First-principles data

Formula, Space group, Functional, Result
HgAs2O6, "P-31m, no. 162", r2SCAN, slope of Eg versus pressure 30.2 meV/GPa; theoretical dE_g/d ln V -4.07 eV; theoretical direct-gap volume deformation potential aV -7.84 eV; K 135 GPa
TaNbRh2, P4/mmm, r2SCAN, "ħω_p 7.41 eV; rms Fermi velocity ⟨v_F²⟩^(1/2) 6.63 ×10⁵ m/s; product of electrical resistivity ρ and carrier mean free path λ 6.21 ×10⁻¹⁶ Ω m²; ħω_p,min 7.28 eV; ωp,max 7.67 eV; resistivity × MFP along the best axis 5.91 ×10⁻¹⁶ Ω m²"
C17H14N2O, P-1, r2SCAN+rVV10 shifted to the HSE06 gap, absorption threshold for vertical transitions at α = 1 μm⁻¹ 4.13 eV; theoretical E_onset − Eg 0.03 eV; absorption threshold for vertical transitions at α = 10 μm⁻¹ 4.19 eV; α_dir(589 nm) 0.00 per μm; maximum theoretical PV efficiency for a 0.5-micrometer-thick absorber (direct absorption only) 0.0 %
Fr2RbCeCl6, "Fm-3m, no. 225", r2SCAN+U, minimum Ce–Cl interatomic distance 2.75 Å; minimum Rb–Cl interatomic distance 3.10 Å; minimum Fr–Cl interatomic distance 4.14 Å